DFT results

r2SCAN+D3(BJ) gives Bi6S2Te7 in C2/m, No. 12 ((100) in-plane biaxial strain of -4.5%, no out-of-plane cell relaxation) a computed minimum direct band gap of 0.474 eV.
DFT (r2SCAN) gives Sc4P3S in Cmmm (+0.8% biaxial strain in the (100) plane) an average volume per atom of 18.7 A^3/atom.